First-principles data

formula & case & theory & remark & net Si growth per cycle at 100 °C [atoms/nm²] & net Ta growth per cycle at 100 °C [atoms/nm²] \\
\hline
TaSi2 thermal ALD with alternating Ta(CH3)3Cl2 and SiH3CH3 pulses, Ta(CH3)3Cl2 first, on Si-terminated TaSi2(10-12) & doses: 10 Pa for 2 s then 100 Pa for 10 s, with 5 s purges & a mean-field microkinetic model on rev-vdW-DF2 (worse than guessing on published processes) & this model missed its lab check; the model has no sink for the precursor's carbon, so any that stays limits growth; saturation is unsure, as dense layers rebuild the surface; no growth of TaSi2, with solid TaC favoured; that may be false, as this functional puts deposition too far uphill & 0.00 & 0.00 \\